Pb(001) on ZrO2(001) (baddeleyite structure) was studied in r2SCAN+rVV10 (remark: this method failed a lab check: a work of adhesion's change between two substrates), where its work of interfacial separation per unit area equals 0.440 J m-2, its min(W_sep, 2γ_metal) equals 0.437 J m-2 and its Young's contact angle equals 93.6 deg. Within r2SCAN meta-GGA, ZnCN2(1 1 0) surface (No. 122) is found to have a VBM depth below vacuum of 6.31 eV. Within r2SCAN+rVV10 with HSE06 band edges, a C (0001) (P63/mmc) contact on InAs (110) (F-43m) (remark: this method failed a lab check: a barrier's change between two metals on one substrate) is found to have a Schottky barrier Φ_n of -0.312 eV and a Schottky barrier Φ_p of 0.603 eV. F-43m BAs(110) on P4mm BaTiO3(110) was studied in r2SCAN+rVV10, where its interface separation energy equals 1.47 J m-2, its smallest cross-interface atomic separation equals 1.42 Å and its interface dipole potential step ΔV equals 1.41 eV.